DFT results

Formula & Symmetry & System & Method & Bond length P-O (the shortest at the defect) [Å] \\
\hline
alpha-Al$_2$O$_3$ & R-3c, No. 167 & P-for-Al substitution (P$_{Al}$), defect charge -4, C1 point symmetry & HSE06 at r2SCAN's lattice & 1.795 \\